Task: estimate the HSE06 hybrid DFT result for rhombohedral K₂HF(101̄0) (space group R3̄m, No. 166) (6.7 Å thick film).
Answer: calculated smallest direct gap 2.590 eV

Task: estimate the HSE06 hybrid DFT result for Cs(Rb)× in orthorhombic CsRbAuP (space group Ama2, No. 40) (calculated in a cell of 32 atoms).
Answer: calculated widest gap near the Fermi level 1.484 eV and calculated gap between filled and empty levels 1.484 eV

Q: What does r2SCAN+rVV10 give for a neutral Br vacancy (next to 1 Cd and 2 V) in a sheet of V2CdBr6 (27-atom cell) (remark: not the ground state)?
A: The calculated widest gap near the Fermi level is 1.787 eV and the calculated gap between filled and empty levels is 0.066 eV.

Task: estimate the DFT (PBEsol) result for orthorhombic Zr₂Ti₃C₄N (space group Immm, No. 71).
Answer: density of states within about 0.4 eV of the Fermi level 0.210 states/eV per atom and energy of mixing from Ti5C4N and Zr5C4N in the Immm structure 63.12 meV/atom

Q: What does HSE06 hybrid DFT give for Mo substituting for Ti in TiNb6Ga (space group Amm2) (1 in 4)?
A: The density of states within about 0.4 eV of the Fermi level is 0.812 states/eV per atom.

Task: estimate the r2SCAN meta-GGA result for TiPtAl (space group P63/mmc).
Answer: density of states within about 0.4 eV of the Fermi level 0.695 states/eV per atom

Task: estimate the HSE06 hybrid DFT result for the (100) surface of RbO4Br (space group Pnma) (4.7 Å film).
Answer: mean distance to the nearest neighbour 1.839 Å, distance between the film's outermost nuclei 4.478 Å and shortest distance between two atoms 1.603 Å

Task: estimate the GAM result for Co(Rh) in a sheet of RhAlCl₆ (site fraction 1/4).
Answer: electron affinity 5.69 eV

Q: What does r2SCAN meta-GGA give for Pb(Ag) in a sheet of AgAuCl₄ (silver tetrachloroaurate) (site fraction 1/6)?
A: The calculated widest gap near the Fermi level is 1.039 eV and the calculated gap between filled and empty levels is 0.000 eV.

Task: estimate the HSE06 hybrid DFT result for a thin film exposing the (100) face of VCo₄Ga₃ (thickness ≈ 8 Å, indexed as {110} in the underlying cubic cell, Ru substituted for the outermost Co).
Answer: calculated band gap 0.00 eV

Q: What does PET-OMat-S (machine-learned potential) give for Lu(Y) (next to 6 S) in monoclinic Y₆Se₂S₃ (space group C2/m, No. 12) (site fraction 1/18)?
A: The substitution energy is 0.30 eV.

Task: estimate the r2SCAN meta-GGA result for tetragonal Sc₃Co₂Pd(1 1 0) (space group P4/mmm, No. 123) (6.7 Å thick film).
Answer: surface energy 1.73 J/m2

Task: estimate the DFT (PBEsol) result for hexagonal Ti₄CrAlC₂ (space group P6̄m2, No. 187).
Answer: lowest optical phonon at the zone centre (negative if imaginary) 81.61 cm⁻¹

Q: What does DD-RSH-CAM give for a neutral H interstitial in YScAs2O8 (space group I-4m2) (36-atom cell)?
A: The calculated gap between filled and empty levels is 3.672 eV, the net spin moment of the cell is 1 μB and the largest spin moment on one atom is 0.228 μB.

Q: What does r2SCAN+rVV10 give for Pd(Ni) in orthorhombic NiSi (nickel monosilicide) (space group Pmmn, No. 59) (site fraction 1/16)?
A: The density of states within about 0.4 eV of the Fermi level is 0.264 states/eV per atom.

Task: estimate the MS1 result for trigonal WMo₂O₈ (space group P3̄m1, No. 164).
Answer: density of states within about 0.4 eV of the Fermi level 0.270 states/eV per atom

Q: What does r2SCAN+rVV10 give for monoclinic Ta₂W₃Si₁₀(1 0 0) (space group C2/m, No. 12) (12.5 Å thick film) (remark: doubtful: it includes the strain energy of another functional's geometry)?
A: The surface energy is 2.64 J/m2.

Q: What does DFT (PBEsol) give for Mo(Ti) (site 1 of 2) in hexagonal Ti₄SnC₂Se (space group P6̄m2, No. 187) (site fraction 1/16)?
A: The substitution energy is 1.75 eV.

Q: What does rev-vdW-DF2 give for Si(B) (site 2 of 2) in rhombohedral Al₅B₂N₇ (space group R3m, No. 160) (with 25% silicon)?
A: The calculated widest gap near the Fermi level is 1.047 eV and the calculated gap between filled and empty levels is 0.000 eV.

Task: estimate the r2SCAN meta-GGA result for rhombohedral Al₃GaSb₃As (space group R3m, No. 160).
Answer: hole mass (harmonic mean over directions) 0.193 m_e, shear modulus (Hill average) 35.50 GPa, Young's modulus (Hill average) 88.81 GPa, energy of mixing from Al3GaSb4 and Al3GaAs4 in the P-43m structure 26.73 meV/atom, Poisson's ratio (Hill average) 0.251 and Vickers hardness (empirical estimate) 5.361 GPa

Q: What does r2SCAN meta-GGA give for tetragonal HfZr₃VN₅ (space group I4mm, No. 107) (remark: not the ground state)?
A: The lattice constant a is 3.204 Å, the lattice constant c is 22.56 Å, the density is 8.219 g/cm³, the mean distance to the nearest neighbour is 2.202 Å and the shortest distance between two atoms is 2.116 Å.

Task: estimate the GAM result for Ru(Cu) in stannite copper cadmium tin selenide (site fraction 1/8) (remark: doubtful: it includes the strain energy of another functional's geometry).
Answer: substitution energy 2.22 eV

Q: What does DFT (PBEsol) give for W substituting for Zr in ZrNbSi2As2 (space group P4mm) (1 in 4)?
A: The density of states within about 0.4 eV of the Fermi level is 0.265 states/eV per atom.

Q: What does r2SCAN meta-GGA give for Pd(Au) (next to 3 Au) in orthorhombic Ba₂Au₃Ge (space group Pmm2, No. 25) (with 4.17% palladium)?
A: The density of states within about 0.4 eV of the Fermi level is 0.493 states/eV per atom.

Q: What does DFT (PBEsol) give for the (100) surface of LaNiBN (space group P4/nmm) (7.4 Å film) (remark: doubtful)?
A: The density of states within about 0.2 eV of the Fermi level is 0.487 states/eV per atom.

Q: What does MACE-MPA-0 (machine-learned potential) give for V(Ti)× (site 1 of 4) in monoclinic Ti₄Pt₄Ge₃Si (space group Cm, No. 8) (36-atom supercell, elemental reference states)?
A: The defect formation energy is 2.75 eV.

Task: estimate the HSE12s result for a sheet of Cu2MoSe4 (space group I-42m) (1 layer) (remark: doubtful: the run may have ended in a false, metastable or unconverged electronic or spin state).
Answer: calculated band gap 1.60 eV

Q: What does HSE06 hybrid DFT give for As substituting for Ga in Ta2GaC MAX phase (space group P63/mmc) (1 in 8) (remark: doubtful)?
A: The substitution energy is 0.64 eV.

Q: What does rMS-RPBEl give for orthorhombic Ta₅MoSi₈ (space group Amm2, No. 38)?
A: The density of states within about 0.4 eV of the Fermi level is 0.423 states/eV per atom.

Task: estimate the PBEsol+DMFT result for cubic MoMnFeGa(1 1 0) (space group F4̄3m, No. 216) (4.1 Å thick film).
Answer: calculated band gap 0.00 eV

Task: estimate the HISS result for Cd3ZnS3Te (space group Cm).
Answer: mean electron mass 0.18 m_e

Q: What does HISS give for Ra(K) (site 3 of 3) in trigonal K₂SO₃ (potassium sulphite) (space group P3̄m1, No. 164) (site fraction 1/12) (remark: doubtful: the cell's symmetry or starting geometry may have kept it from a lower structure)?
A: The calculated widest gap near the Fermi level is 5.943 eV and the calculated gap between filled and empty levels is 0.000 eV.